HSE12s predicts that the (110) surface of W5Mo3 (P4/mmm) (6.7 Å film) (remark: doubtful) has a density of states within about 0.2 eV of the Fermi level of 0.637 states/eV per atom.
vdW-DF2 gives the (1 0 0) surface of Ti₇Rh (Immm, no. 71) (4.6 Å thick film) a density of states within about 0.2 eV of the Fermi level of 1.710 states/eV per atom.